First-principles data

We ran DFT-PBE on the (010) SnGe2 surface (Imm2) (6.4 Å film with H-terminated surfaces) and found that its distance between the film's outermost nuclei other than H is 4.157 Å and its shortest distance between two atoms other than H is 2.475 Å. We ran PET-OMAD-S (machine-learned potential) on the (001) C49 titanium disilicide surface (Cmcm) (8.9 Å thick film) and found that its surface energy is 1.86 J/m2. When CdGePAs (R3m) is calculated with DFT-PBEsol, the density of states within about 0.2 eV of the Fermi level is 0.198 states/eV per atom and the mean Fermi velocity is 3.794 10⁵ m/s. We ran DFT-PBEsol on a neutral N vacancy in ScCu2N2I (P-6m2) (24 atoms per supercell) and found that its density of states within about 0.4 eV of the Fermi level is 0.477 states/eV per atom.